DFT results

1. In3P2As (C2, No. 5), (100) face, film thickness 6.3 Å: PBEsol theoretical band gap 0.55 eV
2. gallium(II) sulfide (R-3m, No. 166), point defect Cu_Ga, 1/14 substitution: r²SCAN+D3(BJ) lattice constant a 3.614 Å, lattice constant c 22.72 Å, mean distance from the doped site to its 4 nearest neighbours 2.271 Å, change in volume per atom -0.781 %
3. Al5In2P4Sb3 (Cm, No. 8), point defect Sn_In (next to 4 P), 25% Sn doping: PBEsol+D3(BJ) theoretical gap between filled and empty levels 0.000 eV
4. CuPdBr6 (C2/m, No. 12), 2D form, 1 ML: r²SCAN+D3(BJ) mean distance to the nearest neighbour 2.466 Å, height between the outermost atoms 3.361 Å, lattice constant a 6.333 Å, lattice constant b 6.606 Å
5. SnZn5La2 (P21/m, No. 11), point defect Ca_La (15-fold site), 1/8 substitution: optPBE-vdW (remark: doubtful: it includes the strain energy of another functional's geometry) substitution energy 0.56 eV
6. CdBeSSe (P3m1, No. 156), neutral point defect S_i, 36-atom supercell, elemental reference states: HSE06 (remark: doubtful: it includes the strain energy of another functional's geometry) formation energy 0.00 eV
7. Al3GaSb4 (P3m1, No. 156), neutral point defect V_Sb (site 1 of 4), 32-atom supercell: vdW-DF2 (remark: doubtful: the moment doesn't fit the electron count, so bands are partly filled on this k-mesh) net spin moment of the cell 0.668 μB, largest spin moment on one atom 0.041 μB
8. Cr2Ti2Li2NaKSe8 (C2/m, No. 12): HSE06 largest spin moment on one atom 3.199 μB
9. SnSi15 (P3m1, No. 156): HSE06 density of states within about 0.4 eV of the Fermi level 0.039 states/eV per atom
10. HfAg3 (P4/nmm), (100) surface, 8.0 Å film: HSE06 work function 3.58 eV
11. BiLaO4 (I41/a, No. 88): HSE06 theoretical band gap 2.88 eV
12. Ga2CuPdCa (I-4m2, No. 119): HISS theoretical band gap 0.00 eV
13. Ni3CoFe2 (Cmmm, No. 65), (100) face, film thickness 3.5 Å: r2SCAN density of states within about 0.2 eV of the Fermi level 0.851 states/eV per atom, spin polarisation near the Fermi level -63.56 %, largest spin moment on one atom 3.202 μB
14. SnNiLaSi (Cmcm, No. 63), (001) face, film thickness 4.3 Å: PBEsol density of states within about 0.2 eV of the Fermi level 1.081 states/eV per atom
15. Hg2La, (11-20)-oriented slab, ≈8-Å-thick layer: PBEsol work function 3.87 eV
16. Zn4FeZr (F-43m, No. 216), neutral point defect V_Zr, 24-atom supercell, elemental reference states: MACE-MPA-0 (machine-learned potential) formation energy 1.87 eV
17. Ti2ZnAl3 (P63/mmc), (10-10) surface, 13.3 Å film: r2SCAN density of states within about 0.2 eV of the Fermi level 0.750 states/eV per atom
18. full-Heusler SnPd2Sc, (110) face, film thickness 11.5 Å: r²SCAN-L (remark: doubtful: it includes the strain energy of another functional's geometry) surface energy 1.10 J/m2
19. BiRa2Sb3O12 (C2, No. 5): PBEsol (remark: doubtful) hole mass (harmonic mean over directions) 3.046 m_e
20. silver(II) sulfate (P-1, No. 2), point defect Cl_S, 1/6 substitution: r²SCAN+rVV10 (remark: doubtful: it includes the strain energy of another functional's geometry) substitution energy 6.21 eV
21. AgAu2Pd5 (Pbam, No. 55), point defect Li_Ag, 1/4 substitution: HSE06 substitution energy -1.11 eV
22. MoMn2B4 (Immm), neutral B vacancy (3-fold site), 35-atom cell, from the pure elements: r²SCAN+rVV10 (remark: doubtful: it includes the strain energy of another functional's geometry) formation energy 0.33 eV
23. TiMg7H16 (Fm-3m, No. 225), neutral point defect Ti_Mg (site 2 of 2), 24-atom supercell, elemental reference states: PET-OMat-S (machine-learned potential) formation energy -0.99 eV
24. NiYP (P63/mmc, No. 194), neutral point defect P_Ni, 36-atom supercell, elemental reference states: MACE-MPA-0 (machine-learned potential) formation energy 0.97 eV